DFT results

r²SCAN gives W substituting for Al at the coincidence interface of Al3Sc(111) with Ru(0001) (substituting on the most compressed Al site, one solute atom per 0.87 nm², matched at 3:13 surface cells, rotated by 16.1°, Ru strained by 2.7% and 2.7%) (remark: not checked against measurements; an idealized interface, with no sites tried inside the Ru) a segregation energy from a substitutional site in bulk Al3Sc (negative if bound) of 0.18 eV.